First-principles data

Mg2ZnCdTe4 (space group Pm) was studied in B1WC, where its calculated band gap equals 2.37 eV.